Relaxed structures from a DFT study of Ca on Hf's site next to S on O's site in HfO2 (P21/c); at a 3-fold site of O

They can include metastable forms, forms that only their symmetry keeps from distorting, and reference structures, such as a clean host or a free molecule. Many lattices were held, and may come from another functional. Learned potentials proposed many of the starting structures, and made any amorphous part.

A supercell with the defect (1 Ca, 31 Hf, 63 O and 1 S atoms, charge +4), relaxed in r2SCAN:
96
Lattice="1.7293 0 -10.4475 9.3624 0 5.2101 -5.1136 -10.3633 0.0068" pbc="T T T"
Hf -2.466 -10.172 -8.903
O -0.764 -6.1 -8.683
O 4.358 -0.953 -8.656
O 1.121 -9.063 -7.921
O 1.027 -3.837 -7.898
O 1.549 -1.329 -7.787
O 1.544 -6.522 -7.716
O -1.69 -9.432 -7.114
O 3.389 -4.26 -7.047
Hf -0.035 -5.398 -6.752
Hf 5.048 -5.401 -6.773
Hf 5.127 -0.212 -6.783
Hf 2.165 -7.971 -6.277
Hf 2.198 -2.781 -6.331
Hf 7.358 -2.817 -6.334
O -1.189 -6.911 -6.051
O 3.913 -6.903 -6.019
O 3.862 -1.601 -5.941
O 5.755 -3.937 -5.362
O 0.598 -9.114 -5.334
O 0.629 -3.919 -5.312
O 5.713 -9.068 -5.241
O 6.265 -1.255 -5.194
O 1.058 -1.224 -5.222
O 1.108 -6.424 -5.118
O 6.233 -6.433 -5.122
O 2.962 -3.462 -4.488
O -2.19 -8.668 -4.422
O 2.9 -8.618 -4.396
O 7.997 -3.409 -4.377
Hf -0.521 -2.487 -4.251
Hf 4.82 -2.483 -4.272
Hf 4.593 -7.554 -4.103
Hf -0.435 -7.536 -4.149
Hf 9.709 -2.371 -4.097
Hf -3.511 -10.061 -3.987
Hf 1.696 -10.134 -3.699
Hf 1.731 -4.952 -3.692
Hf 6.915 -4.983 -3.678
O 8.586 -0.812 -3.472
O -1.65 -6.064 -3.438
O 3.436 -6.021 -3.398
O 3.361 -0.611 -3.244
O 5.313 -3.89 -2.758
O 5.313 -9.026 -2.712
O 0.265 -8.887 -2.739
O 1.389 -1.742 -2.717
O 0.049 -3.857 -2.649
O 5.779 -1.388 -2.634
O 5.775 -6.512 -2.534
O 0.693 -6.444 -2.496
S 2.936 -1.931 -2.516
O 2.474 -9.487 -1.793
O 7.602 -4.327 -1.794
O 2.482 -4.187 -1.842
Hf 4.248 -5.335 -1.566
Hf 9.292 -0.19 -1.612
Hf -0.944 -5.473 -1.532
Ca -0.697 -10.289 -1.329
Hf 6.466 -7.943 -1.156
Hf 6.386 -2.763 -1.158
Hf 1.376 -7.914 -1.093
O 2.947 -1.628 -0.997
O -1.991 -7.142 -0.922
Hf 1.073 -3.008 -0.903
O 8.123 -1.733 -0.855
O 3.024 -6.771 -0.77
O 4.819 -9.014 -0.168
O 4.814 -3.867 -0.157
O 5.393 -6.383 0.05
O -0.394 -4.008 -0.005
O 0.284 -1.278 0.021
O 0.027 -8.955 0.104
O 0.229 -6.413 0.112
O 5.424 -1.291 0.198
O -2.89 -8.865 0.6
O 2.066 -3.495 0.772
O 7.121 -3.445 0.802
O 2.297 -8.715 0.868
Hf 3.777 -7.424 1.014
Hf -1.256 -7.617 1.1
Hf 3.884 -2.413 1.146
Hf 1.01 -10.149 1.547
Hf 6.014 -4.989 1.504
Hf 0.838 -4.989 1.583
O 2.572 -6.032 1.82
O 8.124 -0.822 1.901
O 4.446 -3.856 2.488
O 4.875 -6.576 2.684
O 4.993 -1.353 2.714
O 4.909 -9.29 2.803
O 1.657 -9.507 3.477
O 6.679 -4.436 3.464
Hf 8.418 -0.142 3.817
Hf 5.492 -7.856 4.262
O 7.354 -1.777 4.395

A supercell with the defect (1 Ca, 31 Hf, 63 O and 1 S atoms, charge +4), relaxed in HSE06:
96
Lattice="1.7293 0 -10.4475 9.3624 0 5.2101 -5.1136 -10.3633 0.0068" pbc="T T T"
Hf -2.458 -10.174 -8.903
O -0.772 -6.112 -8.661
O 4.357 -0.962 -8.648
O 1.13 -9.064 -7.924
O 1.035 -3.838 -7.9
O 1.542 -1.328 -7.787
O 1.536 -6.519 -7.71
O -1.681 -9.423 -7.128
O 3.399 -4.243 -7.065
Hf -0.037 -5.398 -6.75
Hf 5.039 -5.402 -6.772
Hf 5.124 -0.214 -6.782
Hf 2.169 -7.969 -6.275
Hf 2.204 -2.781 -6.328
Hf 7.363 -2.815 -6.331
O -1.199 -6.896 -6.036
O 3.901 -6.885 -5.997
O 3.857 -1.593 -5.926
O 5.765 -3.937 -5.368
O 0.608 -9.113 -5.339
O 0.637 -3.914 -5.314
O 5.716 -9.068 -5.24
O 6.255 -1.259 -5.191
O 1.05 -1.217 -5.22
O 1.098 -6.425 -5.111
O 6.224 -6.438 -5.114
O 2.974 -3.482 -4.505
O -2.188 -8.673 -4.44
O 2.911 -8.637 -4.414
O 8.009 -3.426 -4.393
Hf 4.821 -2.498 -4.278
Hf 4.588 -7.557 -4.099
Hf -0.438 -7.536 -4.15
Hf 9.708 -2.371 -4.098
Hf -3.516 -10.049 -3.993
Hf 1.699 -10.136 -3.701
Hf 6.922 -4.986 -3.674
Hf 1.737 -4.95 -3.687
O 8.573 -0.833 -3.451
O -1.661 -6.083 -3.418
O 3.424 -6.041 -3.376
O 3.344 -0.581 -3.215
O 5.322 -3.897 -2.762
O 5.322 -9.03 -2.713
O 0.273 -8.886 -2.745
O 0.06 -3.859 -2.651
O 1.406 -1.756 -2.722
O 5.769 -1.396 -2.637
O 5.766 -6.512 -2.527
O 0.683 -6.443 -2.49
S 2.937 -1.907 -2.526
O 2.494 -4.175 -1.859
O 2.481 -9.472 -1.809
O 7.612 -4.314 -1.809
Hf 4.244 -5.332 -1.566
Hf 9.287 -0.189 -1.615
Hf -0.945 -5.47 -1.532
Ca -0.675 -10.297 -1.326
Hf 6.47 -7.941 -1.157
Hf 6.389 -2.765 -1.159
Hf 1.378 -7.911 -1.095
O 2.963 -1.638 -1.016
O -2.014 -7.109 -0.892
Hf 1.088 -3.011 -0.905
O 3.008 -6.751 -0.754
O 8.111 -1.718 -0.837
O 4.825 -9.006 -0.172
O 4.824 -3.861 -0.162
O -0.38 -4.001 -0.009
O 0.283 -1.283 0.014
O 0.029 -8.947 0.102
O 0.216 -6.41 0.118
O 5.378 -6.38 0.056
O 5.424 -1.294 0.211
O -2.889 -8.869 0.591
O 2.304 -8.724 0.848
O 2.076 -3.506 0.758
O 7.135 -3.466 0.782
Hf 3.763 -7.414 1.01
Hf 8.837 -2.49 0.952
Hf -1.261 -7.615 1.099
Hf 3.89 -2.417 1.152
Hf 1.01 -10.139 1.548
Hf 6.022 -4.99 1.505
Hf 0.838 -4.986 1.584
O 2.556 -6.046 1.84
O 8.127 -0.839 1.919
O 4.457 -3.858 2.482
O 4.857 -6.575 2.692
O 4.985 -1.352 2.721
O 4.921 -9.294 2.807
O 6.695 -4.411 3.443
O 1.674 -9.482 3.455
Hf 8.415 -0.139 3.82
Hf 5.486 -7.854 4.269
O 7.336 -1.749 4.419

A supercell with the defect (1 Ca, 31 Hf, 63 O and 1 S atoms, charge +4), relaxed in PBEsol:
96
Lattice="1.7293 0 -10.4475 9.3624 0 5.2101 -5.1136 -10.3633 0.0068" pbc="T T T"
Hf -2.472 -10.164 -8.899
O -0.762 -6.09 -8.68
O 4.36 -0.941 -8.666
O 1.125 -9.06 -7.924
O 1.026 -3.832 -7.896
O 1.548 -1.327 -7.782
O 1.543 -6.522 -7.717
O -1.695 -9.443 -7.101
O 3.383 -4.269 -7.038
Hf -0.034 -5.402 -6.752
Hf 5.049 -5.404 -6.773
Hf 5.129 -0.216 -6.787
Hf 2.162 -7.972 -6.278
Hf 2.195 -2.782 -6.332
Hf 7.355 -2.82 -6.337
O -1.191 -6.914 -6.05
O 3.912 -6.905 -6.018
O 3.875 -1.62 -5.961
O 5.756 -3.937 -5.359
O 0.6 -9.111 -5.336
O 0.633 -3.92 -5.311
O 5.708 -9.069 -5.237
O 1.06 -1.224 -5.223
O 6.269 -1.246 -5.198
O 1.107 -6.421 -5.12
O 6.226 -6.428 -5.121
O 2.955 -3.44 -4.472
O -2.186 -8.673 -4.417
O 2.902 -8.61 -4.395
O 7.995 -3.401 -4.378
Hf 4.828 -2.469 -4.273
Hf -0.513 -2.481 -4.249
Hf -0.433 -7.533 -4.148
Hf 4.594 -7.545 -4.101
Hf 9.711 -2.363 -4.095
Hf -3.504 -10.069 -3.975
Hf 1.702 -10.127 -3.704
Hf 6.914 -4.975 -3.678
Hf 1.723 -4.945 -3.69
O 8.59 -0.804 -3.474
O -1.656 -6.069 -3.435
O 3.432 -6.012 -3.396
O 3.374 -0.65 -3.272
O 5.311 -3.886 -2.753
O 5.312 -9.021 -2.707
O 0.267 -8.89 -2.74
O 1.381 -1.752 -2.72
O 0.05 -3.864 -2.647
O 5.798 -1.391 -2.637
O 5.774 -6.51 -2.532
O 0.693 -6.447 -2.499
S 2.942 -1.985 -2.519
O 2.475 -9.489 -1.792
O 7.603 -4.329 -1.794
O 2.491 -4.159 -1.849
Hf 4.255 -5.339 -1.564
Hf 9.296 -0.193 -1.607
Hf -0.943 -5.477 -1.531
Ca -0.671 -10.324 -1.355
Hf 6.39 -2.771 -1.155
Hf 6.461 -7.951 -1.149
Hf 1.369 -7.922 -1.091
O 2.944 -1.631 -0.991
O -1.998 -7.137 -0.914
Hf 1.064 -2.999 -0.896
O 8.129 -1.738 -0.855
O 3.016 -6.763 -0.77
O 4.818 -9.02 -0.161
O 4.818 -3.872 -0.149
O 5.391 -6.386 0.048
O -0.4 -4.013 -0.001
O 0.278 -1.275 0.032
O 0.008 -8.969 0.092
O 0.228 -6.416 0.11
O 5.431 -1.297 0.196
O -2.907 -8.836 0.628
O 2.064 -3.494 0.774
O 7.131 -3.449 0.8
O 2.284 -8.709 0.858
Hf 3.774 -7.421 1.011
Hf -1.258 -7.612 1.099
Hf 3.884 -2.407 1.142
Hf 1.002 -10.146 1.543
Hf 6.01 -4.984 1.504
Hf 0.833 -4.984 1.583
O 2.569 -6.03 1.821
O 8.124 -0.814 1.896
O 4.444 -3.851 2.491
O 4.872 -6.575 2.683
O 4.991 -1.352 2.709
O 4.91 -9.293 2.812
O 1.653 -9.508 3.477
O 6.68 -4.433 3.459
Hf 8.416 -0.142 3.814
Hf 5.485 -7.856 4.268
O 7.357 -1.782 4.391

A supercell with the defect (1 Ca, 31 Hf, 63 O and 1 S atoms, charge +4), relaxed in RPBE:
96
Lattice="1.7293 0 -10.4475 9.3624 0 5.2101 -5.1136 -10.3633 0.0068" pbc="T T T"
Hf -2.471 -10.166 -8.902
O -0.749 -6.078 -8.726
O 4.363 -0.939 -8.67
O 1.117 -9.063 -7.92
O 1.011 -3.83 -7.89
O 1.561 -1.329 -7.787
O 1.553 -6.529 -7.719
O -1.696 -9.443 -7.096
O 3.37 -4.294 -7.008
Hf -0.038 -5.397 -6.752
Hf 5.059 -5.404 -6.775
Hf 5.135 -0.213 -6.79
Hf 2.165 -7.974 -6.275
Hf 2.194 -2.778 -6.332
Hf 7.36 -2.823 -6.341
O -1.169 -6.941 -6.078
O 3.939 -6.944 -6.057
O 3.874 -1.615 -5.97
O 5.744 -3.941 -5.358
O 0.583 -9.117 -5.324
O 0.615 -3.924 -5.305
O 5.711 -9.067 -5.238
O 1.063 -1.228 -5.231
O 6.287 -1.246 -5.206
O 1.121 -6.417 -5.126
O 6.252 -6.428 -5.132
O 2.945 -3.419 -4.457
O -2.197 -8.656 -4.387
O 2.874 -8.575 -4.357
O 7.968 -3.365 -4.344
Hf 4.827 -2.459 -4.273
Hf 4.596 -7.55 -4.108
Hf -0.43 -7.536 -4.147
Hf 9.708 -2.366 -4.092
Hf -3.505 -10.076 -3.978
Hf 1.688 -10.131 -3.691
Hf 6.911 -4.976 -3.681
Hf 1.723 -4.947 -3.693
O -1.628 -6.023 -3.477
O 8.61 -0.769 -3.514
O 3.458 -5.979 -3.437
O 3.38 -0.661 -3.288
O 5.3 -3.873 -2.755
O 5.304 -9.018 -2.706
O 0.242 -8.891 -2.724
O 1.365 -1.745 -2.719
O 0.02 -3.859 -2.64
O 5.782 -1.369 -2.634
O 5.788 -6.512 -2.545
O 0.71 -6.448 -2.504
S 2.933 -1.986 -2.507
O 2.461 -9.513 -1.764
O 7.577 -4.352 -1.76
O 2.467 -4.186 -1.82
Hf 4.254 -5.334 -1.571
Hf 9.296 -0.19 -1.612
Hf -0.95 -5.485 -1.531
Ca -0.797 -10.238 -1.324
Hf 6.463 -7.944 -1.151
Hf 6.369 -2.745 -1.16
Hf 1.372 -7.921 -1.095
O -1.939 -7.227 -0.992
O 2.915 -1.613 -0.978
Hf 1.042 -3.002 -0.893
O 8.138 -1.761 -0.885
O 3.041 -6.793 -0.801
O 4.809 -9.023 -0.161
O 4.796 -3.872 -0.154
O 5.413 -6.38 0.037
O -0.421 -4.026 0.01
O 0.286 -1.267 0.034
O 0.031 -8.97 0.108
O 0.241 -6.417 0.107
O 5.405 -1.274 0.166
O -2.874 -8.875 0.596
O 2.042 -3.476 0.796
O 2.288 -8.698 0.912
O 7.079 -3.388 0.853
Hf 3.786 -7.428 1.012
Hf 8.836 -2.485 0.965
Hf -1.248 -7.624 1.101
Hf 3.877 -2.407 1.137
Hf 1.014 -10.168 1.543
Hf 6.006 -4.987 1.5
Hf 0.835 -4.991 1.588
O 2.595 -6.003 1.79
O 8.136 -0.786 1.869
O 4.431 -3.853 2.495
O 4.894 -6.589 2.669
O 5.009 -1.36 2.699
O 4.92 -9.304 2.819
O 1.626 -9.559 3.523
O 6.636 -4.503 3.513
Hf 8.425 -0.147 3.813
Hf 5.508 -7.861 4.253
O 7.401 -1.84 4.342
